Simulation summary

r2SCAN+rVV10, against HSE06's band edges run on cubic antiperovskite K3OI, K vacancy defect finished: acceptor ionization energy ΔE_A from the valence band edge = 1.02 eV, ionisation energy of the defect's deepest level with respect to the closer band edge = 1.02 eV
a hydrogen-like model (on r2SCAN's band mass) run on MgCdGe2P4 in I-4, Li on Mg's site (remark: a hydrogen-like estimate) finished: acceptor ionization energy ΔE_A from the valence band edge = 0.04 eV, ionisation energy of the defect's deepest level with respect to the closer band edge = 0.04 eV
r2SCAN, against HSE06's band edges run on Cu2CdSiSe4 in Pmn21, interstitial S finished: acceptor ionization energy ΔE_A from the valence band edge = 1.45 eV
r2SCAN, against HSE06's band edges run on SnNbO4 in Cm, no. 8, S interstitial finished: acceptor ionization energy ΔE_A from the valence band edge = 1.31 eV, ionisation energy of the defect's deepest level with respect to the closer band edge = 0.59 eV
r2SCAN+rVV10, against HSE06's band edges run on Cu2In2Te3S in C2, no. 5, O interstitial finished: acceptor ionization energy ΔE_A from the valence band edge = 0.49 eV, ionisation energy of the defect's deepest level with respect to the closer band edge = 0.49 eV
r2SCAN, against HSE06's band edges run on zinc orthosilicate phase II, B at the Si position finished: acceptor ionization energy ΔE_A from the valence band edge = 1.89 eV, ionisation energy of the defect's deepest level with respect to the closer band edge = 1.89 eV
r2SCAN, against HSE06's band edges run on Ga2SiS in I-42d, no. 122, Cu at the Ga position finished: acceptor ionization energy ΔE_A from the valence band edge = 0.98 eV, ionisation energy of the defect's deepest level with respect to the closer band edge = 0.98 eV
r2SCAN, against HSE06's band edges run on enargite-type copper selenophosphate, O interstitial finished: acceptor ionization energy ΔE_A from the valence band edge = 0.67 eV, ionisation energy of the defect's deepest level with respect to the closer band edge = 0.40 eV
r2SCAN, against HSE06's band edges run on orthorhombic Y2TiO5, Kr interstitial finished: acceptor ionization energy ΔE_A from the valence band edge = 4.43 eV, ionisation energy of the defect's deepest level with respect to the closer band edge = 0.76 eV
r2SCAN+rVV10, against HSE06's band edges run on Mg4TeSe2S in P-4m2, no. 115, Na at the Mg position finished: acceptor ionization energy ΔE_A from the valence band edge = 1.06 eV, ionisation energy of the defect's deepest level with respect to the closer band edge = 1.06 eV
r2SCAN, against HSE06's band edges run on pyrite-type magnesium dioxide, Na at the Mg position finished: acceptor ionization energy ΔE_A from the valence band edge = 2.15 eV, ionisation energy of the defect's deepest level with respect to the closer band edge = 2.15 eV, defect PL peak position = 2.76 eV, defect capture barrier E_b (classical) = 1.32 eV
r2SCAN, against HSE06's band edges run on olivine-type Mg2GeS4, In at the Ge position finished: acceptor ionization energy ΔE_A from the valence band edge = 0.71 eV, ionisation energy of the defect's deepest level with respect to the closer band edge = 0.71 eV
a hydrogen-like model (on r2SCAN+rVV10's band mass) run on Al2GeTe in I-42d, no. 122, Sb at the Te position (remark: a hydrogen-like estimate) finished: acceptor ionization energy ΔE_A from the valence band edge = 0.04 eV, ionisation energy of the defect's deepest level with respect to the closer band edge = 0.04 eV
r2SCAN, against HSE06's band edges run on BeSnAsP in Cc, no. 9, vanadium at the Sn position finished: acceptor ionization energy ΔE_A from the valence band edge = 0.23 eV, ionisation energy of the defect's deepest level with respect to the closer band edge = 0.23 eV, defect PL peak position = 1.00 eV, defect capture barrier E_b (classical) = 1.53 eV
r2SCAN, against HSE06's band edges run on Zn2Si2SbAs3 in C2, Cr on Si's site finished: acceptor ionization energy ΔE_A from the valence band edge = 0.63 eV, ionisation energy of the defect's deepest level with respect to the closer band edge = 0.63 eV
r2SCAN+rVV10, against HSE06's band edges run on HoSeBr in Pmmn, no. 59, Co interstitial (remark: 4f levels left out) finished: acceptor ionization energy ΔE_A from the valence band edge = 3.05 eV, ionisation energy of the defect's deepest level with respect to the closer band edge = 0.73 eV